Computed values

| crystal | symmetry | theory | result |
|---|---|---|---|
| thallium chromium fluoride (TlCrF3) | P4/mbm, No. 127 | r2SCAN+U shifted to the HSE06 gap | refractive index at 589 nm (across c) 1.99; refractive index at 589 nm (along c) 1.87 |
| C12H18N4O6 | P21/c | r2SCAN+rVV10 shifted to the HSE06 gap | refractive index at 589 nm (at 37° from a) 1.58; refractive index at 589 nm (along b) 1.90; refractive index at 589 nm (at 44° from c) 2.09 |
| Eu(HF2)2 | Fddd, No. 70 | r2SCAN shifted to the HSE06 gap | refractive index at 589 nm (along a) 1.48; refractive index at 589 nm (along b) 1.47; refractive index at 589 nm (along c) 1.44 |
| barium gallium nitride (Ba3Ga3N5) | C2/c, No. 15 | r2SCAN shifted to the HSE06 gap | refractive index at 589 nm (perpendicular to the ab plane) 2.51; refractive index at 589 nm (along a) 2.54; refractive index at 589 nm (along b) 2.55 |
| ordered Cs0.5Na0.5TlBr4 | I-4, No. 82 | r2SCAN+rVV10 shifted to the HSE06 gap | refractive index at 589 nm (across c) 2.08; refractive index at 589 nm (along c) 2.03 |
| CuMg4Al9Si9O36 | P2 | r2SCAN shifted to the HSE06 gap | refractive index at 589 nm (along b) 1.51; refractive index at 589 nm (at 20° from a) 1.52; refractive index at 589 nm (at 49° from c) 1.52 |
| barium lanthanum chromium oxide (BaLa2CrO5) | Immm, No. 71 | r2SCAN+U shifted to the HSE06 gap | refractive index at 589 nm (along a) 2.14; refractive index at 589 nm (along b) 2.07; refractive index at 589 nm (along c) 2.14 |
| palladium zirconium oxide (Pd2ZrO6) | P-31m, No. 162 | r2SCAN shifted to the HSE06 gap | refractive index at 589 nm (across c) 2.99; refractive index at 589 nm (along c) 2.85 |
| InAm2SbO7 | Imma, No. 74 | r2SCAN shifted to the HSE06 gap | refractive index at 589 nm (along a) 2.32; refractive index at 589 nm (along b) 2.25; refractive index at 589 nm (along c) 2.27 |
| ordered AlSI0.5Br0.5 | Cm, No. 8 | r2SCAN+rVV10 shifted to the HSE06 gap | refractive index at 589 nm (at 51° from a) 2.00; refractive index at 589 nm (along b) 2.05; refractive index at 589 nm (at 28° from c) 2.15 |
| Sr2GdBiO6 | P21/c | r2SCAN shifted to the HSE06 gap | refractive index at 589 nm (perpendicular to the ab plane) 2.05; refractive index at 589 nm (along b) 2.06; refractive index at 589 nm (along a) 2.06 |
| SrZn(AsO4)(OH) | P212121, No. 19 | r2SCAN shifted to the HSE06 gap | refractive index at 589 nm (along a) 1.77; refractive index at 589 nm (along b) 1.76; refractive index at 589 nm (along c) 1.78 |
| cesium lead chromium chloride (Cs2PbCrCl6) | I4/m, No. 87 | r2SCAN+U+rVV10 shifted to the HSE06 gap | refractive index at 589 nm (across c) 1.86; refractive index at 589 nm (along c) 1.90 |
| SrLa2Sc2O7 | I4/mmm | r2SCAN shifted to the HSE06 gap | refractive index at 589 nm (across c) 2.03; refractive index at 589 nm (along c) 2.07 |
| cesium yttrium beryllium fluoride (CsYBe2F8) | R32, No. 155 | r2SCAN shifted to the HSE06 gap | refractive index at 589 nm (across c) 1.40; refractive index at 589 nm (along c) 1.41 |
| lead actinium bromide (PbAc2Br8) | C2/m, No. 12 | r2SCAN+rVV10 shifted to the HSE06 gap | refractive index at 589 nm (at 40° from c) 2.00; refractive index at 589 nm (at 39° from a) 2.12; refractive index at 589 nm (along b) 2.13 |
| sodium strontium lanthanum sulfide (NaSr2LaS4) | P2/m, No. 10 | r2SCAN+rVV10 shifted to the HSE06 gap | refractive index at 589 nm (at 44° from a) 2.24; refractive index at 589 nm (along b) 2.26; refractive index at 589 nm (at 25° from c) 2.32 |
| sodium bismuth indium bromide (Na2BiInBr6) | R3, No. 146 | r2SCAN+rVV10 shifted to the HSE06 gap | refractive index at 589 nm (across c) 2.24; refractive index at 589 nm (along c) 2.25 |
| yttrium manganese chromium oxide (YMnCrO5) | P21/c, No. 14 | r2SCAN+U shifted to the HSE06 gap | refractive index at 589 nm (nearly perpendicular to the ab plane) 2.46; refractive index at 589 nm (along b) 2.46; refractive index at 589 nm (at 7° from a) 3.37 |
| calcium silver tungsten oxide (CaAgW2O8) | P-1, No. 2 | r2SCAN shifted to the HSE06 gap | refractive index at 589 nm (at 48° from c) 1.72; refractive index at 589 nm (at 29° from a) 1.91; refractive index at 589 nm (at 33° from b) 2.08 |
| cesium sodium iridium oxide (Cs2Na2IrO4) | C2/m, No. 12 | r2SCAN shifted to the HSE06 gap | refractive index at 589 nm (at 25° from c) 2.01; refractive index at 589 nm (at 26° from b) 2.08; refractive index at 589 nm (at 9° from a) 2.16 |
| CsTl2MnBr5 | I4/mcm | r2SCAN+U+rVV10 shifted to the HSE06 gap | refractive index at 589 nm (across c) 2.09; refractive index at 589 nm (along c) 2.05 |
| thallium calcium magnesium bromide (Tl2CaMgBr6) | R-3, No. 148 | r2SCAN shifted to the HSE06 gap + SOC | refractive index at 589 nm (across c) 2.06; refractive index at 589 nm (along c) 2.01 |
| Ba2Ti3O8 | C2/m | r2SCAN shifted to the HSE06 gap | refractive index at 589 nm (at 4° from a) 2.04; refractive index at 589 nm (along b) 2.14; refractive index at 589 nm (nearly perpendicular to the ab plane) 2.17 |